Relaxed structures from a DFT study of Zn2SnO4 (P4122) with Sb on 3.12% of the Zn sites (7.7×10²⁰ cm⁻³); periodic array of neutral dopants, site beside 4 O, at the undoped r2SCAN lattice

They can include metastable forms, forms that only their symmetry keeps from distorting, and reference structures, such as a clean host or a free molecule. Many lattices were held, and may come from another functional.

A doped cell (64 O, 1 Sb, 16 Sn and 31 Zn atoms), relaxed in r2SCAN on the undoped crystal's lattice:
112
Lattice="6.133 6.133 8.6148 6.133 -6.133 -8.6148 -6.133 6.133 -8.6148" pbc="T T T"
Sb 1.583 1.583 -13.999
O 1.522 -0.139 -12.848
O 2.923 -1.567 -10.846
Zn 1.36 -0.005 -10.718
O 0.068 1.585 -10.727
O 2.899 1.596 -10.692
Sn 1.418 3.122 -10.679
Zn 4.577 -1.555 -9.692
Zn -1.574 4.559 -9.692
Zn 4.585 4.571 -9.686
O 1.56 0.063 -8.665
O 4.569 0.052 -8.559
Zn -0.008 1.375 -8.607
Sn 3.071 1.426 -8.613
O 1.574 2.928 -8.646
O 4.566 -3.21 -8.537
O -1.575 2.918 -8.536
O 4.556 2.923 -8.538
Zn 1.556 -1.551 -7.543
Zn 1.557 4.593 -7.521
O 5.994 -4.611 -6.535
Sn 4.641 -3.038 -6.475
Zn 4.764 -0.001 -6.466
O -0.053 1.564 -6.518
O 3.211 1.57 -6.542
O 6.079 1.558 -6.519
Sn -1.426 3.06 -6.469
Sn 4.703 3.056 -6.47
Zn -1.321 6.119 -6.488
Zn 4.666 6.085 -6.477
O 3.189 -1.552 -6.379
O 6.078 -1.601 -6.405
O -2.933 4.547 -6.367
O -0.057 4.568 -6.397
O 3.201 4.553 -6.374
O 6.07 4.571 -6.406
Zn 1.56 1.56 -5.384
Zn 7.694 1.566 -5.397
Zn 1.566 7.694 -5.371
O 4.547 -2.933 -4.402
O 4.568 -0.057 -4.372
O -1.552 3.189 -4.389
O 4.553 3.201 -4.394
O -1.601 6.078 -4.364
O 4.571 6.07 -4.363
Sn 3.06 -1.426 -4.3
Zn 6.119 -1.321 -4.28
O 1.564 -0.053 -4.251
Sn -3.038 4.641 -4.293
Sn 3.056 4.703 -4.298
Zn 6.085 4.666 -4.292
Zn -0.001 4.764 -4.303
O 7.709 -0.024 -4.248
O 1.57 3.211 -4.226
O 7.707 3.198 -4.219
O 1.558 6.079 -4.249
O 7.635 -2.779 -4.12
Zn -1.551 1.556 -3.225
Zn 4.593 1.557 -3.248
Zn -1.557 7.691 -3.215
Zn 4.561 7.689 -3.225
O 2.918 -1.575 -2.232
O 9.072 -1.55 -2.214
O 6.178 -1.527 -2.172
Zn 1.375 -0.008 -2.161
Zn 7.513 0.022 -2.152
Sn 1.426 3.071 -2.156
O 0.052 4.569 -2.21
O 2.923 4.556 -2.23
O 6.189 4.573 -2.207
Zn 1.375 6.134 -2.152
Sn 1.426 9.195 -2.154
O 0.063 1.56 -2.103
O 2.928 1.574 -2.122
O 6.191 1.574 -2.1
O 9.066 1.586 -2.075
Sn 7.563 3.07 -2.143
O 0.052 7.694 -2.097
O 2.921 7.705 -2.071
Zn 4.571 4.585 -1.082
O 7.707 0.058 -0.054
Zn -0.005 1.36 -0.05
Sn 3.122 1.418 -0.09
O 1.596 2.899 -0.076
O 7.719 2.933 -0.079
O 1.561 6.185 -0.057
O 1.572 9.054 -0.082
O 4.606 0.045 0.019
O 1.585 0.068 -0.042
Zn 6.155 1.38 -0.002
Sn 9.203 1.43 -0.011
Zn 0.001 7.508 -0.002
Sn 3.062 7.559 0
O 10.706 0.056 0.053
O 4.583 2.939 0.061
O 4.567 6.186 0.061
Zn 1.558 4.576 1.061
Zn 1.556 10.694 1.071
O 3.354 1.502 1.966
O 6.109 1.576 2.094
O 9.331 1.574 2.065
Sn 4.749 3.087 2.131
O 3.212 7.7 2.073
O 6.087 4.594 2.215
Zn 4.757 6.144 2.152
O 3.188 4.513 2.251
O 4.513 3.188 4.21
O 4.594 6.087 4.246
Sn 3.087 4.749 4.33
Zn 6.144 4.757 4.31
O 7.7 3.212 4.388
O 6.186 4.567 6.4

A doped cell (64 O, 1 Sb, 16 Sn and 31 Zn atoms), relaxed in r2SCAN on the undoped crystal's lattice:
112
Lattice="6.133 6.133 8.6148 6.133 -6.133 -8.6148 -6.133 6.133 -8.6148" pbc="T T T"
O -0.111 1.546 -14.991
Zn 1.602 1.561 -13.954
O 1.567 -0.063 -12.867
Zn -1.562 1.566 -11.821
O 2.92 -1.577 -10.851
Zn 1.375 0 -10.768
Sn 1.424 3.064 -10.768
O 0.056 1.562 -10.71
O 2.924 1.577 -10.688
Zn 4.558 -1.522 -9.708
Zn 4.552 4.489 -9.746
Zn -1.547 4.556 -9.699
O 1.562 0.055 -8.674
O 1.575 2.926 -8.696
O 4.571 0.062 -8.555
Zn 0 1.377 -8.615
Sn 3.062 1.427 -8.615
O 4.475 6.127 -8.566
O -1.535 6.168 -8.56
O 4.4 -3.138 -8.496
O -1.575 2.926 -8.534
O 4.559 2.919 -8.537
Zn 1.547 4.556 -7.53
Zn 4.762 0.008 -6.466
O -0.056 1.562 -6.519
O 3.214 1.583 -6.547
O 6.081 1.573 -6.519
Sn -1.424 3.064 -6.462
Sn 4.707 3.072 -6.468
Sn 4.648 -3.043 -6.424
O 3.183 -1.564 -6.373
O 6.068 -1.588 -6.423
O -2.915 4.559 -6.373
O -0.055 4.567 -6.394
O 3.203 4.568 -6.376
O 6.056 4.607 -6.427
Zn -1.371 6.129 -6.449
Zn 4.652 6.127 -6.356
Zn 1.562 1.566 -5.409
Zn 7.694 1.557 -5.388
Zn 1.525 7.69 -5.347
O 4.542 -2.923 -4.371
O 4.576 -0.062 -4.379
O -1.573 3.211 -4.387
O 4.567 3.215 -4.399
O -1.563 6.077 -4.356
Sn 3.067 -1.429 -4.312
Zn 6.138 -1.378 -4.314
O 1.572 -0.058 -4.292
O 7.696 -0.056 -4.259
Sn -3.063 4.702 -4.302
Sn 3.066 4.704 -4.303
Zn -0.005 4.755 -4.301
Zn 6.137 4.756 -4.31
O 4.561 6.075 -4.323
O 7.706 -2.922 -4.228
O 1.591 3.21 -4.243
O 7.71 3.207 -4.235
O 1.557 6.071 -4.236
Zn 4.608 1.557 -3.268
Zn -1.561 7.689 -3.227
Zn 1.481 -0.006 -2.259
O 2.93 -1.565 -2.239
O 6.188 -1.566 -2.221
O 9.048 -1.574 -2.242
Zn 7.504 -0.004 -2.166
O 0.111 1.546 -2.239
Sn 1.485 3.09 -2.19
Sn 7.553 3.069 -2.164
O 0.065 4.545 -2.191
O 2.95 4.569 -2.242
O 6.19 4.572 -2.22
O 2.948 1.557 -2.091
O 6.192 1.558 -2.109
Zn 1.371 6.141 -2.149
O 0.052 7.706 -2.096
O 2.919 7.716 -2.068
Sn 1.426 9.205 -2.147
O 9.062 1.579 -2.048
Zn 4.593 4.586 -1.075
O 7.668 0.035 -0.055
O 7.65 2.933 -0.082
O 1.733 2.995 -0.118
O 1.562 6.195 -0.059
O 1.574 9.052 -0.077
O 1.658 -0.006 -0.049
Sb 0 1.307 0
Sn 3.167 1.446 -0.029
Zn 6.133 1.375 0
Sn 9.099 1.446 0.029
Zn 0 7.51 0
Sn 3.071 7.56 0
O 4.616 2.933 0.082
O 4.571 6.188 0.059
Zn 1.575 4.611 1.093
Zn 7.673 4.586 1.075
Zn 1.581 10.622 1.131
O 3.204 1.579 2.048
O 6.074 1.558 2.109
O 9.318 1.557 2.091
O 3.209 7.71 2.073
Sn 4.712 3.069 2.164
O 3.213 4.556 2.237
O 6.076 4.572 2.22
Zn 4.758 6.133 2.153
O 4.556 3.207 4.235
Sn 3.063 4.702 4.302
Zn 6.129 4.756 4.31
O 4.566 6.07 4.252
O 7.699 3.215 4.399
Zn 4.531 7.694 5.339
O 6.21 4.607 6.427
